compound  symmetry  system  method  remark  result
moly disilicide (MoSi₂)  I4/mmm  Cd dissolved, chemical potentials bounded by the elemental phases or spontaneous vacancy formation, competing compounds not considered  RPBE on r²SCAN geometries  the same calculation in r2SCAN missed its lab check; may not be converged with the cell's size; this route is in doubt  activation energy for Si-vacancy-mediated diffusion at equilibrium under Mo-rich conditions, referenced to the most stable site 2.24 eV; Q (V_Si mechanism, equilibrium, Si-rich, from the most stable site) 2.93 eV
NbSi2  P6222  dissolved Ag, rich limits set by the pure elements or spontaneous vacancies, ignoring other compounds  RPBE on r²SCAN geometries  the same calculation in r2SCAN missed its lab check  activation energy for Si-vacancy-mediated diffusion at equilibrium under Nb-rich conditions, referenced to the most stable site 2.17 eV; Q (V_Si mechanism, equilibrium, Si-rich, from the most stable site) 2.97 eV